DFT results

Task: estimate the DFT (PBEsol) result for kusachiite (copper bismuth oxide) (remark: not the ground state).
Answer: total magnetic moment per atom 0.1 μB/atom

Q: What does r2SCAN meta-GGA give for tetragonal Ba2Mg2As2O (I4/mmm)?
A: The ΔEf is -1.6 eV atom⁻¹.